First-principles data

N5 Ta4 W1 (P-6m2) (-2% uniaxial strain along [0001]) was studied in PET-OMat-S (machine-learned potential), where its E_strained − E_unstrained equals 9.352 meV/atom and its stress along the uniaxial loading direction (positive for tension) equals -14.08 GPa.